DFT results

IrMoO$_4$ (space group Cmmm, orthorhombic) / PW91 (remark: not the ground state) / net moment 0.16 μB/atom
GdFe$_4$Ge$_2$ (space group Pnnm, orthorhombic) / PBE+U / net moment 0.17 μB/atom
TaCo (space group Pm$\bar{3}$m, cubic) / r2SCAN (remark: not the ground state) / net moment 0.92 μB/atom
CsRb2Mn3F9 (space group P63/mmc) / r2SCAN / net moment 0.00 μB/atom